Simulation summary

formula	symmetry	method	enthalpy of formation [eV/atom]	lab value
AgGa11O12F12	C2	r2SCAN+rVV10	-2.31	-
CuMg2InTe4	I-4	r2SCAN+rVV10	-0.66	-
AuHf15Ti7NbO48	Cmm2	r2SCAN	-3.42	-
CuP	Pbca	r2SCAN	-0.08	-
Ti2VOs3	P-3m1	r2SCAN	-0.62	-
La5Al4Br4	I4/mcm	r2SCAN+rVV10	-1.28	-
Cs5Y6CuSe12	P321	r2SCAN+rVV10	-1.93	-
CsLuAu2Sb2	P63/mmc	r2SCAN	-0.75	-
BaEr3Ir7Si7	P4/nmm	r2SCAN	-1.12	-
Ba6PbGe14Si9O54	Pm	r2SCAN	-2.42	-
MnPaU3N8	I4mm	r2SCAN	-1.53	-
Ti2Ir2SnTe	P-4m2	r2SCAN	-0.82	-
Mg3Zn5Pt4O16	P2/m	HSE06	-1.42	-
Zn2Ni(BF4)2F6	R-3	r2SCAN+rVV10	-2.58	-
Rb3Ca2F7	I4/mmm	r2SCAN+rVV10	-3.62	-
Fr2Si4O9	P63/m	r2SCAN	-2.77	-
zirconium	P63/mmc	PBEsol	0.05	-
Ca5N3	C2/m	r2SCAN+rVV10	-0.92	-
TlAu8In7Se16	P-4	HSEsol	-0.40	-
clinopyroxene zinc metasilicate	-	r2SCAN	-2.46	formation enthalpy -1262 kJ/mol (monoclinic, 298 K)
Si36B2C33O	P31m	r2SCAN	-0.29	-
Mg4ZnO5	C2/c	HSE06	-2.52	-
Rb2RuBr6	Fm-3m	r2SCAN+rVV10	-1.17	-
ScNbN	P4/nmm	r2SCAN	-1.35	-